Computed values

r²SCAN predicts that a Cd dopant on an Al site (site 1 of 2) in WRu4Al3 (I4/mmm, no. 139) (sublattice concentration 1/12) has an a of 4.279 Å, a c-axis lattice parameter of 12.08 Å, a doped-site bond distance d_avg, averaged over the 8 nearest neighbours of 2.680 Å and a ΔV_atom/V_atom of 1.125 %.
r²SCAN gives Hf substituting for Zr (13-fold site) in Zr6ZnN (P-1) (1 in 18) an a of 5.092 Å, a lattice constant b of 5.768 Å, a c-axis lattice parameter of 5.927 Å, a mean separation between the doped site and its nearest neighbour (NN) of 2.213 Å and a ΔV_atom/V_atom of -0.259 %.
r²SCAN gives P substituting for Si (site 7 of 8) in Si8Ge5Sn3 (Cm) (1 in 16) an a of 17.51 Å, a lattice constant b of 4.037 Å, a c-axis lattice parameter of 13.40 Å, a doped-site bond distance d_avg, averaged over the 4 nearest neighbours of 2.526 Å and a ΔV_atom/V_atom of -0.279 %.
GGA-PBEsol predicts that AlZn15S10Te6 (P1) has an a of 7.955 Å, a lattice constant b of 7.955 Å and a c-axis lattice parameter of 13.59 Å.
r²SCAN predicts that Sc2In3Ga3N8 (Cm) has an a of 12.32 Å, a lattice constant b of 3.397 Å and a c-axis lattice parameter of 11.83 Å.
rVV10 predicts that a Fe dopant on a vanadium site (site 1 of 2) in TaWV2S8 (Pmm2, no. 25) (sublattice concentration 1/4) has an a of 3.242 Å, a lattice constant b of 12.17 Å, a c-axis lattice parameter of 5.597 Å, a doped-site bond distance d_avg, averaged over the 6 nearest neighbours of 2.352 Å and a ΔV_atom/V_atom of -1.580 %.
GGA-PBEsol gives FeIr3Zn2 (Cmmm, no. 65) an a of 4.215 Å, a lattice constant b of 12.65 Å, a c-axis lattice parameter of 5.969 Å, a density of 15.93 g/cc, an average nearest-neighbor distance ⟨dNN⟩ of 2.565 Å and a shortest interatomic distance of 2.552 Å.
r²SCAN gives LaScNi2Si2 (P-3m1, no. 164) an a of 4.140 Å, a c-axis lattice parameter of 7.089 Å, a density of 5.641 g/cc, an average nearest-neighbor distance ⟨dNN⟩ of 2.579 Å and a shortest interatomic distance of 2.398 Å.
r²SCAN gives an In dopant on an Al site in AgCuAl2S4 (I-42m, no. 121) (sublattice concentration 1/8) an a of 5.351 Å, a c-axis lattice parameter of 11.21 Å, a doped-site bond distance d_avg, averaged over the 4 nearest neighbours of 2.471 Å and a ΔV_atom/V_atom of 1.788 %.
r2SCAN+D3(BJ) predicts that In8Se7S (P3m1, no. 156) has an a of 4.005 Å and a c-axis lattice parameter of 33.58 Å.
r²SCAN gives V4CrMn (P4/mmm, no. 123) an a of 2.891 Å, a c-axis lattice parameter of 8.845 Å, a density of 6.980 g/cc, an average nearest-neighbor distance ⟨dNN⟩ of 2.485 Å and a shortest interatomic distance of 2.479 Å.
r²SCAN gives GaAl5PAs5 (Pmm2) an a of 3.990 Å, a lattice constant b of 3.992 Å and a c-axis lattice parameter of 16.91 Å.